formula & symmetry & functional & magnetic moment per atom [μB per atom] \\
\hline
La2PdCu3 & Fmmm & DFT (r2SCAN) & 0.00 \\